First-principles data

ScPS2 (space group Cm, monoclinic) by GGA-PBEsol -> hole effective mass (harmonic mean over directions) 0.659 m₀, G_VRH 15.38 GPa, E_VRH 38.93 GPa, Poisson's ratio (Hill) 0.266, longitudinal sound velocity v_l (polycrystalline) 4.309 km s⁻¹
Mg2Ba4Sb3As (space group Cm, monoclinic) by mBEEF -> hole effective mass (harmonic mean over directions) 0.445 m₀
Li2AlGaS3Se (space group P1) by r²SCAN+D3(BJ)-ATM -> hole effective mass (harmonic mean over directions) 0.684 m₀, maximum zone-centre vibrational frequency of the computational cell 439.2 cm⁻¹, excess enthalpy over a mechanical mixture of C2 Li2Ga2S3Se and C2 Li2Al2S3Se 0.820 meV/atom
MgPbS2 (space group C2/m, monoclinic) by r²SCAN+rVV10+SOC -> hole effective mass (harmonic mean over directions) 0.319 m₀
AuCuBa2O4 (space group C2/m, monoclinic) by SCAN+rVV10 -> hole effective mass (harmonic mean over directions) 1.451 m₀
Au4Cs6BrCl (space group I4/mmm, tetragonal) by GGA-PBEsol -> hole effective mass (harmonic mean over directions) 0.334 m₀, G_VRH 8.85 GPa, E_VRH 22.30 GPa, maximum zone-centre vibrational frequency of the computational cell 103.5 cm⁻¹, excess enthalpy over a mechanical mixture of P4/mmm Cs3Au2Br and P4/mmm Cs3Au2Cl 1.967 meV/atom, Poisson's ratio (Hill) 0.260
AlZnSiN3 (space group P21, monoclinic) by r²SCAN+rVV10 -> hole effective mass (harmonic mean over directions) 1.170 m₀
InCdAsS (space group R3m, rhombohedral) by r²SCAN+D4 -> hole effective mass (harmonic mean over directions) 0.118 m₀
Ba3STe2 (space group P-3m1, trigonal) by MGGAC -> hole effective mass (harmonic mean over directions) 0.586 m₀
AuNaP2 (space group Cm, monoclinic) by r²SCAN (remark: doubtful: it relaxed to a cell whose proportions differ from the given one's by over 8%) -> hole effective mass (harmonic mean over directions) 0.332 m₀
Cu3KO2 (space group P2, monoclinic) by r²SCAN (remark: doubtful) -> hole effective mass (harmonic mean over directions) 2.270 m₀
RbLaF4 (space group P4/mmm) by HSE (remark: doubtful) -> hole effective mass (harmonic mean over directions) 2.758 m₀